According to TPSS, ScGe2TaO6 in Fm-3m (remark: doubtful) has a hole mass (harmonic mean over directions) of 1.570 m_e. According to DFT (PBEsol), HfNb₂TiC₄ in No. 12 ((001)-plane biaxial strain: -1.2%) has a longest distance from Hf to its first shell of neighbours of 2.259 Å and a strain normal to the (001) plane of 0.614 %.